Compound & System & Method & Remark & Result \\
\hline
gaseous isopropoxodimethylaluminium (AlMe2(OiPr)) & C atom (bonded to 3 H and Al; one of 2 alike), isolated-molecule calculation & PBEsol ΔSCF on r2SCAN+rVV10 geometries & its lab check passed, but lacked some of these elements & C 1s BE (vs. E$_{vac}$, one-point calibration to experiment) 289.63 eV; C 1s CLS relative to C coordinated to 4 H in an isolated CH$_{4}$ molecule -1.21 eV \\
clean RuAl(110) & C atom (bonded to H, 2 C and Zr; one of 5 alike) of intact adsorbed ZrCp(NMe2)3, surface coverage 1.00 nm⁻² & RPBE ΔSCF on r2SCAN+rVV10 geometries & its lab check passed, but had no case like this; the hole is probably overscreened in this small cell; a charge-transfer final state, so the main line may lie higher & C 1s core-electron binding energy (CEBE) from E$_{F}$ on a scale anchored to one measured line 284.89 eV \\
bare amorphous InGaZnO4 & C atom (in C4H10In; bonded to 3 H and C; one of 2 alike) of reacted InEt3 (split into C4H10In (on O) and C2H5 (on In)), coverage 0.86 per nm² & PBEsol ΔSCF on r2SCAN+rVV10 geometries & its lab check passed, but had no case like this; one small patch, and a learned potential made the glass; other products may be lower & C 1s core ionization energy (relative to the vacuum level of the surface with no adsorbate, calibrated using one experimental peak) 290.53 eV \\
TiN(111), with a full layer of O in the places of the next N, and H on one O in three & C atom (bonded to H and 2 C; one of 5 alike) of intact adsorbed benzaldehyde, coverage 1.08 per nm² & RPBE ΔSCF on r2SCAN+rVV10 geometries & its lab check passed, but had no case like this; an idealized termination; a bond of the surface opens & C 1s core-electron binding energy (CEBE) from E$_{F}$ on a scale anchored to one measured line 284.34 eV \\
monoclinic ZrO$_{2}$($\bar{1}$11) hydroxylated to 4.5 bridged OH groups/nm² & C atom (bonded to 2 H, C and S) of intact adsorbed EtSH, surface coverage 0.75 nm⁻² & r2SCAN ΔSCF on r2SCAN+rVV10 geometries & its lab check passed, but had no case like this; at best metastable, as a reacted form is lower & C 1s core ionization energy (relative to the vacuum level of the surface with no adsorbate, calibrated using one experimental peak) 290.41 eV \\
silylated SiO$_{2}$ (α-cristobalite, (101) face) with 2.4 –OSi(CH₃)₃ and 2.4 residual OH per nm² & surface C atom (bonded to 3 H, and to C of the adsorbate; 1.4 Å below the adsorbate-free surface's top heavy atom) beside reacted hexafluoroacetylacetone (enol) (turned into C6H5F6O2 (with CH3 from the slab, on Si)), surface coverage 0.61 nm⁻² & PBEsol ΔSCF on r2SCAN+rVV10 geometries & its lab check passed, but had no case like this; one of several forms of this termination; other products may be lower & C 1s core ionization energy (relative to the vacuum level of the surface with no adsorbate, calibrated using one experimental peak) 289.62 eV \\
adsorbate-free W (110) facet & C atom (in C8H10O2Ru; bonded to 2 H, C and Ru; one of 2 alike) of reacted tricarbonyl(2,3-dimethylbutadiene)ruthenium (split into C8H10O2Ru (on W) and CO (on W)), surface coverage 0.88 nm⁻² & r2SCAN ΔSCF on r2SCAN+rVV10 geometries & its lab check passed, but had no case like this; other products may be lower; a charge-transfer final state, so the main line may lie higher & C 1s core-electron binding energy (CEBE) from E$_{F}$ on a scale anchored to one measured line 283.71 eV \\
gaseous dimethylzinc (ZnMe2) & C atom (bonded to 3 H and Zn; one of 2 alike), isolated-molecule calculation & r2SCAN ΔSCF on r2SCAN+rVV10 geometries & its lab check passed, but lacked some of these elements & C 1s BE (vs. E$_{vac}$, one-point calibration to experiment) 289.56 eV; C 1s CLS relative to C coordinated to 4 H in an isolated CH$_{4}$ molecule -1.28 eV; initial-state component of the C 1s binding energy shift with respect to C coordinated by 4 H atoms in gaseous CH$_{4}$ -0.27 eV; final-state effect on the C 1s core-electron binding energy shift from C bonded to 4 H in gaseous CH$_{4}$ -1.01 eV \\